transition-state theory on r²SCAN+rVV10 predicts that a single Ru adatom on Mo(110) under 3% of biaxial compression (remark: not checked against measurements) has a Γ_hop per path in the easiest direction at 25 °C of 0.34 s⁻¹, a Γ_hop per path in the easiest direction at 100 °C of 130 s⁻¹, a Γ_hop per path in the easiest direction at 250 °C of 110000 s⁻¹ and a Γ_hop per path in the easiest direction at 400 °C of 4.7e+06 s⁻¹.
harmonic transition-state theory on RPBE//rev-vdW-DF2 predicts that the reaction Ir(acac)(CO)2* → Ir(acac)(CO)* + CO* on Si-terminated IrSi(011) (axes b < a < c) (acac: acetylacetonate) (remark: the saddle has no imaginary mode on a rigid slab) has a 200 °C forward rate constant, log10(k/s⁻¹) of 12.1, a 300 °C forward rate constant, log10(k/s⁻¹) of 12.3, a 400 °C forward rate constant, log10(k/s⁻¹) of 12.4, a log10 kb (s⁻¹ per site, unit coverages) at 300 °C of 6.9 and a log10 of the reactive sticking coefficient at 300 °C of -1.0.
DFT (PBEsol) gives P42/nmc-phase ZrO₂ whose cation sites are 12.5% Sc and whose anion sites are 6.25% F (fully relaxed Zr₂₈Sc₄O₆₀F₄ supercell, one special quasi-random structure) (remark: the same calculation in r2SCAN+rVV10 missed its lab check; the tetragonal cell has distorted in this method) an energy relative to the polar orthorhombic Pca2_1 phase of 30.8 meV per formula unit.
rev-vdW-DF2 predicts that Si in place of one Cu atom 4.1 Å below the Cu(111) surface has a perpendicular height of silicon measured from the outermost atoms of the clean surface of -4.16 Å, a Si displacement from the ideal lattice site of 0.01 Å, a minimum Si–Cu interatomic distance of 2.54 Å, a Bader net atomic charge Q(Si) of 0.14 e and a maximum relaxation distance of any host atom of 0.03 Å.
PW6B95-D3(BJ)//ωB97X-D3(BJ) gives an intermediate of the gas-phase ligand exchange GaF3 + BH3 → GaHF2 + BH2F (singlet, with both the old and the new bonds) (remark: not checked against measurements) an enthalpy relative to the separated reactants at 298 K of -110.5 kJ mol⁻¹.
ωB97X-D3(BJ) gives the reactant-complex minimum on the gas-phase potential energy surface for SiCl₃(CH₂CH₂CH₃) + Si(OH)₂(OSiH₃)₂ → Si(OH)(OSiH₃)₂(OSiCl₂(CH₂CH₂CH₃)) + HCl (singlet; second reactant: a molecular model of a geminal silanol; surface modeled: silica) a hydrogen–chlorine distance for the bond that the reaction forms of 2.64 Å and a Mayer bond order (MBO) of the H–Cl bond created during the reaction of 0.03.
LAK on r²SCAN geometries predicts that an In atom (bonded to 6 O at 2.11 to 2.30 Å) in amorphous InGaZnO_x (In/Ga/Zn molar ratio 4/1/1) (pristine structure from quench run 2) (remark: such values missed their lab check, which had only other elements; a learned potential made the glass) has a ¹¹⁵In quadrupolar coupling constant C_Q of -141 MHz.
HSE06+D3(BJ)//r²SCAN+rVV10 gives Ti_6/1T-HfS₂ (monolayer) (most favorable adsorption geometry found, cluster unreacted with the surface) (remark: the same calculation in r2SCAN+rVV10 missed its lab check; the program warned about an electronic state; its magnetic state differs between methods) an Eb = [n E_adatom/slab − E_cluster/slab − (n − 1) E_slab]/n of -0.15 eV, a cluster binding energy per atom with respect to atoms in vacuum (> 0 if bound) of 3.84 eV and an energy required to break up into separate 4- and 2-atom clusters on the surface of 0.28 eV.
DFT (PBEsol) gives anatase TiO₂ co-doped with 1 Ba substituting for Ti and 2 interstitial H per 8 formula units (space group P1, lowest-energy configuration sampled, fully relaxed at zero pressure, a ≤ b in the parent anatase frame, single domain, strain held fixed, 0 K) (remark: the same calculation in r2SCAN+rVV10 missed its lab check; its symmetry isn't settled) an average static permittivity ⟨εs⟩ of 39.9, an a-axis static dielectric constant of 50.4, a total (electronic + ionic) dielectric constant along b of 41.9 and a static dielectric tensor component εcc of 27.3.
RPBE + transition-state theory with r²SCAN vibrations predicts that V_Si on Si-terminated C40-TaSi₂(101̄0) (surface atoms repositioned to the most stable arrangement identified in the cell of the ideal termination) (remark: the same calculation in r2SCAN missed its lab check on pure metals' adatoms; a lower form of the defect may exist; this form of the face wouldn't be stable in equilibrium) has a log10 of the single-defect diffusivity transverse to [010] in cm² s⁻¹ at 300 °C of -18.1, a log10 of the surface diffusion coefficient for mass transport times layer thickness, δD_s in cm³/s, at 100 °C across [010] for the stoichiometric crystal of -39.3, a log10 of the surface diffusion coefficient for mass transport times layer thickness, δD_s in cm³/s, at 300 °C across [010] for the stoichiometric crystal of -28.6 and a log10 of the surface diffusion coefficient for mass transport times layer thickness, δD_s in cm³/s, at 400 °C across [010] for the stoichiometric crystal of -25.6.
r²SCAN+rVV10 gives pseudomorphic aluminum on a bare TiN (100) surface (1 atomic layer) a work function, φ of 3.85 eV, a minimum interatomic distance between the first monolayer and substrate N of 2.00 Å, a net Bader charge per atom of the first layer of 0.40 e and a magnitude of the Hirshfeld spin moment per top-layer atom of 0.00 μ_B.
DLPNO-CCSD(T)/CBS//B3LYP-D4 plus ωB97M-V/SMD solvation predicts that the conversion of Si(OCH₃)₃(CH₂CH₂CH₃) and H₂O to Si(OH)(OCH₃)₂(CH₂CH₂CH₃) and CH₃OH in an aqueous medium (solutes in molecular (undissociated) form, 1 M in pure water, implicit solvation only) (remark: checked against only a few measurements) has a ΔG_rxn at 25 °C of -8.0 kJ mol⁻¹.
harmonic transition-state theory on r²SCAN+rVV10//rev-vdW-DF2 predicts that splitting of chemisorbed CO₂ into adsorbed CO and an oxygen adatom on Si-terminated NiSi₂(111) (remark: the same calculation in rev-vdW-DF2 missed its lab check on barriers) has a 200 °C forward rate constant, log10(k/s⁻¹) of 6.7, a 300 °C forward rate constant, log10(k/s⁻¹) of 8.1, a 400 °C forward rate constant, log10(k/s⁻¹) of 9.1, a log10 kb (s⁻¹ per site, unit coverages) at 300 °C of 12.2 and a log10 of the reactive sticking coefficient at 300 °C of -5.8.
PBEsol ΔSCF on HSE06 geometries gives the mean line of the regular Si atoms inside the amorphous SiO2 in a stack of SiO₂/Si₀.₂₅Ge₀.₇₅(001) stack (unstrained substrate) (remark: one small model of the interface; the alloy is an ordered stand-in; the frozen core made Si's shifts 12% too large in test molecules; includes this model's interface dipole) a Si 2p core-level shift with respect to the mean binding energy in the Si₀.₂₅Ge₀.₇₅ interior of 3.87 eV.
r²SCAN+rVV10 predicts that an antiparallel bilayer of H-WTe2 on H-MoTe2 with its upper layer shifted 7/12 of the cell's long diagonal from AbA AcA stacking (sites lettered from the bottom, anions in capitals, strained to a common lattice, AbA BaB is at 1/3) (remark: not checked against measurements) has a total energy relative to the AbA BaB configuration of 40.80 meV per unit cell, a spacing of the atomic planes bounding the van der Waals gap of 3.759 Å and an electrostatic potential of the top vacuum region relative to the bottom one of 33.0 mV.
transition-state theory on rev-vdW-DF2//r²SCAN+rVV10 gives the reaction Mo(NtBu)2(NMe2)2 → Mo(NtBu)(NMe2)2* + NtBu* (Mo(NtBu)2(NMe2)2 = bis(tert-butylimido)bis(dimethylamido)molybdenum) on bare (110) face of tungsten (1.48 nm² surface unit cell, gas-phase pressure of 10 Pa) (remark: this method missed its lab check on sticking probabilities; other bonds change too; the saddle covers only part of the step; with estimated vibrations) a log10(k/s⁻¹) from the adsorbed state at 250 °C of 10.3.
r²SCAN+rVV10 gives the reaction O-AlMe2* → O-Al(CH2)* + CH4 (hydrogen transfer between ligands; following O-H* + AlMe3 → O-AlMe2* + CH4; the grafted Al is bonded to one O and one OH of the surface) on OH-terminated α-Al₂O₃(0001) with a bridging-OH coverage of 15.3 per nm² (slab model with a 1.37 nm² lateral cell) (remark: not checked against measurements; a lower path may exist) an activation energy barrier (Ea) of 2.89 eV and a barrier for the back reaction of the adsorbed products of 1.04 eV.
LAK with a full core hole on r²SCAN geometries gives an O atom (of a hydroxyl; neighbours Zn at 1.99 Å (which has 4 O), In at 2.18 Å (6 O), Zn at 2.31 Å (5 O); H at 0.978 Å; 0.98 Å from the defect) at interstitial H (charge +1; as a hydroxyl; nearest metals Zn at 2.3 Å, In at 2.5 Å, Zn at 2.6 Å, Ga at 2.6 Å and Zn at 2.8 Å) in amorphous InGaZnO₄ (a-InGaZnO₄) (broadening of 1 eV, energy axis shifted so the ZnO peak matches experiment) (remark: not checked against measurements; a learned potential made the glass) a σ_peak (O K-edge absorption, 1st of 3 peaks) of 1.19 Mb, an oxygen K-edge photoabsorption cross section at peak 2 of 3 of 0.97 Mb and a σ_abs at the 3rd of 3 O K-edge peaks of 0.46 Mb.
HSE06 hybrid DFT gives wurtzite Zn0.67Mg0.33O with Al on 12.5% of the cation sites and compensating vacancies on 6.25% of the cation sites (stress-free, one quasi-random Zn23Mg16Al6O48 cell, single domain) (remark: not checked against measurements) a C11 of 192 GPa, a C12 of 101 GPa, a C13 of 86 GPa, a C33 of 161 GPa and a C44 of 47 GPa.
DD-r²SCAN predicts that a vacancy of Si in zinc-blende SiGe (F-43m) (an ordered alloy, in its lowest form at each charge) (remark: the spin is unsure; not checked against measurements) has a minimum eigenvalue of the elastic dipole tensor P(q = -1), electron chemical potential at the VBM (positive for a defect that expands the host) of -6.7 eV, a P2 (principal elastic dipole components ordered P1 ≤ P2 ≤ P3, positive = expansive), q = -1, EF = E_VBM of -6.7 eV and a maximum eigenvalue of the elastic dipole tensor Pij for q = -1 and EF = E_VBM (positive = expansive) of -4.9 eV.
B3LYP-D4/C-PCM gives the fifth transition state in the aqueous cleavage of the Si-N bond of Si(NH2)2F-N(SiH3)2 (a cluster model of silicon nitride) by water (3 further explicit waters, in pure water, associative path; at this point: H transfer) a Si–N_LG distance (LG: leaving group) of 1.953 Å and an imaginary-mode frequency νi (magnitude) of 333 cm-1.
rev-vdW-DF2 predicts that the band of the antisymmetric Si-H stretch of SiH3 bonded to Si (2 modes per cell) at the reacting site after the step SiH4(g) → SiH3* + H* (at the two atoms of one dimer (bare Si and bare Si)) on clean 2×1-reconstructed Si(001) surface (computational cell 2.4 nm² in area) (remark: the product may have lower forms) has a mean bond distance of the stretching bonds of 1.497 Å.
r2SCAN meta-GGA predicts that carbon (Fd3̄m) (uniaxial tension along [100] superimposed on a constant hydrostatic pressure of 4 GPa, other stress components relaxed, stress and strain relative to the hydrostatic state) (remark: past the first instability in r2SCAN) has an enthalpy change ΔH at a tensile strain of 32.5% of 1538.8 meV atom⁻¹, an enthalpy change ΔH at a tensile strain of 35% of 1737.1 meV atom⁻¹, an enthalpy change ΔH at a tensile strain of 37.5% of 1939.5 meV atom⁻¹, an enthalpy change ΔH at a tensile strain of 40% of 2143.9 meV atom⁻¹ and an enthalpy change ΔH at a tensile strain of 42.5% of 2347.8 meV atom⁻¹.
r2SCAN meta-GGA predicts that interstitial oxygen at the commensurate Ti(0001)/RuAl(110) interface (1 solute per 1.26 nm², 10:18 surface unit cell match, twist angle 5.3°, Ti strain -2.2% and -4.2%) (remark: not checked against measurements; an idealized interface, with no sites tried inside the Ti; a lower, rearranged form isn't counted; the conductor would break within itself first) has a free-surface segregation energy from an interstitial site in bulk RuAl (negative if bound), solute on the RuAl fracture surface of -2.29 eV.
HISS gives interstitial H near the interface of Si3N4 on Si(001) (1.6 Å into the Si from interface 2, bonded to 2 Si at charge +1, bonded to 1 Si at charge -1) (remark: one site in one model; shallow levels aren't counted) a stable charge state throughout the Si band gap of 1 e.
DD-PBE0 on HSE06 geometries gives a pair made of F at an interstitial site and a P substitutional on Si in low quartz (silica) (charge +1, spin 1/2, about C1 symmetry, nucleus: O with 2 Si at 1.60 to 1.63 Å, 2.41 Å from the atom with the most spin) (remark: HSE06, which gave the structure, may spread the hole too far) a ¹⁷O hyperfine coupling (Axx + Ayy + Azz)/3 of -5.17 MHz, an electron–nuclear dipolar coupling constant T for ¹⁷O (A∥ = A_iso + 2T) of -2.27 MHz, an oxygen-17 quadrupole coupling constant (QCC) of -5.40 MHz and a Voronoi spin population of the atom of 0.009 electrons.
ωB97M-V with measured sublimation enthalpies and rev-vdW-DF2's formation energy of the solid gives the reaction 2 RhCp(CO)2(g) + 11 AlH(CH3)2(g) → Rh2Al9(s) + 2 AlCp(g) + 5/2 C2H2(g) + 4 CO(g) + 2 H2(g) + 17 CH4(g) (remark: this method missed its lab check) a ΔH_rxn(298 K) of -10.13 eV.
scalar-relativistic r²SCAN predicts that a two-atom system of uncharged Ne and V in free space (energetically lowest electronic state obtained) has a ΔE from the lowest to the next-lowest electronic configuration found at R = 0.125 Å of 0.66 eV, a ΔE from the lowest to the next-lowest electronic configuration found at R = 0.15 Å of 0.35 eV, a ΔE from the lowest to the next-lowest electronic configuration found at R = 0.2 Å of 0.33 eV, a ΔE from the lowest to the next-lowest electronic configuration found at R = 0.25 Å of 0.15 eV, a ΔE from the lowest to the next-lowest electronic configuration found at R = 0.3 Å of 0.62 eV and a ΔE from the lowest to the next-lowest electronic configuration found at R = 0.35 Å of 0.99 eV.
r2SCAN meta-GGA gives a P substitutional on Ta in B-tantalum pentoxide (remark: this charge state isn't settled) a Q_Bader(P), q = +2 of 3.88 e and a Q_Bader(P), q = +1 of 3.90 e.
HISS gives H-decorated O vacancy near the interface of amorphous SiO₂ on amorphous InGaZnO₄ (interface model 2) (6.6 Å into the a-InGaZnO₄ from interface 1) (remark: one site in one model; the passivant doesn't stay bonded at the defect; includes a wider rearrangement of the stack; its depth differs with its charge; not checked against measurements) a H binding energy with EF at the conduction band edge of a-InGaZnO₄ (free-atom reference, positive = bound) of 2.84 eV.
r2SCAN meta-GGA predicts that a pair made of a Zn vacancy and an Al substitutional on Zn in zinc oxide (net charge -1 e) (remark: such values missed their lab check, which had only other elements) has an initial-state Zn 2p core-level shift (CLS) in binding energy vs. pristine bulk, mean over 2 atoms 4.3 Å from the defect centre of -0.67 eV and an initial-state Zn 2p BE shift vs. pristine bulk (one atom, 4.8 Å from defect center) of -0.69 eV.
CCSD(T)//ωB97X-D3(BJ) predicts that the gas-phase reaction e + GeH₃(CF₃) → GeH₂(CF₃) + H⁺ + 2e (remark: not checked against measurements) has a minimum energy thermochemically required for the reaction at 0 K of 17.26 eV.